With PBEsol ΔSCF on r2SCAN geometries, we obtain for the B_Al defect in wurtzite AlN (charge 0, atom: N with 1 B at 1.68 Å and 3 Al at 1.93 to 1.94 Å, 1.7 Å from the defect) (remark: such values missed their lab check) a N 1s binding energy shift with respect to the pristine bulk of 0.26 eV.
Calculations on an N atom (bonded to 2 H and N, and to Zn of the surface; donating an H bond to O; one of 2 alike) of intact adsorbed N2H4 on clean a-InGaZnO4 slab (adsorbate coverage of 0.86 per nm²) with r2SCAN ΔSCF on r2SCAN+rVV10 geometries (remark: not checked against measurements; one small patch, and a learned potential made the glass) yield a N 1s core-level shift with respect to N bound to 2 H and another N in gaseous N2H4 of 1.61 eV, an initial-state N 1s binding energy shift with respect to N bound to 2 H and another N in gaseous N2H4 of 3.58 eV and a relaxation contribution to the N 1s chemical shift, referenced to nitrogen bonded to 2 H and one N in the free N2H4 molecule of -1.97 eV.
With r2SCAN ΔSCF, we obtain for N on Si's site in zinc-blende SiGe in F-43m (an ordered alloy, charge +1, atom: N with 4 Ge at 2.12 to 2.13 Å, part of the defect) (remark: such values missed their lab check; the reference defect: metastable, as the same atoms form a lower defect; one k-point can split like atoms by about 0.3 eV; less sure, as charge may have moved towards the hole) a N 1s XPS chemical shift vs. N on the Si site (q = -1) of 1.88 eV and a final-state contribution to the N 1s core-level shift relative to N on the Si site in charge state -1 of -0.34 eV.
With PBEsol ΔSCF on r2SCAN geometries, we obtain for the N_Si defect in β-Si3N4 (charge -1, atom: N with 2 N at 1.34 to 1.37 Å, part of the defect) (remark: such values missed their lab check; less sure, as charge may have moved towards the hole) a N 1s core-level binding energy shift relative to the average over N sites in the perfect crystal of 2.36 eV.
Calculations on an N atom (bonded to 3 C and Al) of intact adsorbed AlH3(NMe3) on Ru(0001), with a quarter layer of O in hcp hollows (2×2) (coverage 0.99 per nm²) with RPBE ΔSCF on r2SCAN+rVV10 geometries (remark: not checked against measurements; at best metastable, as a reacted form is lower; the hole is probably overscreened in this small cell) yield a core-level N 1s binding-energy shift (relative to N bonded to 3 C and Al in gaseous AlH3(NMe3), after adding the adsorbate-free surface's work function) of -1.21 eV.
Calculations on a surface N atom (bonded to 2 H and Ga; accepting 2 H bonds from N, donating 2 H bonds to N; level with the surface's top heavy atom; one of 9 alike) of GaN(0001) with 0.75 ML NH2 and 0.25 ML NH3 together capping every top Ga atom with r2SCAN ΔSCF on r2SCAN+rVV10 geometries (remark: its lab check passed, but had no case like this; the slab has an unscreened polarization field; the slab's own field lowers the top's lines by roughly 0.2 eV against the substrate's) yield a N 1s core-level shift with respect to the substrate line of 0.92 eV and a N 1s XPS shift due to initial-state effects, measured from the substrate's own peak of -0.39 eV.
Calculations on an N atom (in a molecule with no bond to the surface; bonded to 2 H and N; accepting an H bond from O; one of 2 alike) of intact adsorbed N2H4 on low-cristobalite SiO2 (101) facet terminated by single silanols at 4.9/nm² (adsorbate coverage of 0.61 per nm²) with r2SCAN ΔSCF on r2SCAN+rVV10 geometries (remark: not checked against measurements) yield a N 1s core-level shift with respect to N bound to 2 H and another N in gaseous N2H4 of 0.78 eV, an initial-state N 1s binding energy shift with respect to N bound to 2 H and another N in gaseous N2H4 of 1.79 eV and a relaxation contribution to the N 1s chemical shift, referenced to nitrogen bonded to 2 H and one N in the free N2H4 molecule of -1.01 eV.
With PBEsol ΔSCF on r2SCAN+rVV10 geometries, we obtain for an N atom (in F2N; bonded to 2 F, and to Ti of the surface) of reacted NF3 (split into F2N (on Ti) and F (on Ti)) on (111) surface of TiN with a full oxygen overlayer where the next nitrogen layer would lie and hydrogen on every third oxygen atom (adsorbate coverage of 1.08 per nm²) (remark: not checked against measurements; an idealized termination; other products may be lower) a N 1s BE shift from N with 3 bonded F neighbors in NF3 vapor (WF of the adsorbate-free surface added) of -9.84 eV.
With HSE06 ΔSCF on r2SCAN+rVV10 geometries, we obtain for an N atom (in C9H24HfN3; bonded to 2 C and Hf; one of 3 alike) of the adsorbed product of the step O-H* + Hf(NEtMe)4 → O-Hf(NEtMe)3* + HNEtMe on Si(100)-2×1 surface saturated with H–Si–Si–OH dimers, all oriented the same way within a row (adsorbate coverage of 0.85 per nm²) (remark: not checked against measurements; the product may have lower forms) an EB(N 1s) − EB(N 1s of N bonded to 2 C and one Hf in gaseous TEMAH) of -0.32 eV.
Calculations on the N_O-N_O complex in monoclinic Ga2O3 (charge +2, on the O site with 3 Ga at 1.84 to 1.94 Å, atom: N with 1 N at 1.25 Å and 2 Ga at 1.99 to 2.18 Å, part of the defect) with r2SCAN ΔSCF (remark: such values missed their lab check; less sure, as charge may have moved towards the hole) yield a N 1s XPS chemical shift vs. N on the O site (q = -1) of 4.86 eV and a final-state contribution to the N 1s core-level shift relative to N on the O site in charge state -1 of -0.04 eV.
With HSE06 ΔSCF, we obtain for an N atom (bonded to 4 Si at 1.78 to 1.89 Å; 1.9 Å from the defect's centre; 0.5 Å into the amorphous Si4O5N2 from the interface) at a Si dangling bond (backed by two N and one O) (charge +1; 1.4 Å into the amorphous Si4O5N2 from the interface) in a stack of (001)Si/Si4O5N2 structure (remark: atoms' shifts narrowly missed their lab check; one small model of the interface) a N 1s BE shift vs. the same atom without the defect of 2.00 eV.
Calculations on an N atom (bonded to 3 Co of the surface) of reacted NF3 (split into N (on Co) and 3 × F (on Co)) on clean Co(0001) surface (adsorbate coverage of 1.19 per nm²) with PBEsol ΔSCF on r2SCAN+rVV10 geometries (remark: not checked against measurements; other products may be lower) yield a N 1s BE shift from N with 3 bonded F neighbors in NF3 vapor (WF of the adsorbate-free surface added) of -12.24 eV.